Crystal, System, Theory, "d_Cl-Zr (new bond, product) [Å]"
β-ZrF4(100) bearing one additional ZrF4 unit, "ligand transfer F* + AlCl(CH3)2 → Cl* + AlF(CH3)2, which hands Cl to the added Zr atom (originally bonded to 6 F; already with 1 Cl in place of as many F), 1.54 nm² cell", r2SCAN+rVV10, 2.34